Compound & Space group & Method & Remark & Enthalpy of formation [eV/atom] & experiment \\
\hline
Cu3Ti-type Cu$_3$Sn & - & optB86b-vdW & doubtful: it includes the strain energy of another functional's geometry & 0.0 & formation enthalpy -32.8 kJ/mol (orthorhombic Cu3Ti type) \\
tetragonal ZrNb$_2$Si$_2$ (zirconium niobium silicide) & P4/mbm & PBEsol & - & -0.8 & - \\
orthorhombic Zn$_3$RhGa$_2$ intermetallic & Immm & optB86b-vdW & doubtful: it includes the strain energy of another functional's geometry & -0.2 & - \\
tetragonal Mg$_6$InSn intermetallic & P4/mmm & PBEsol & - & -0.1 & - \\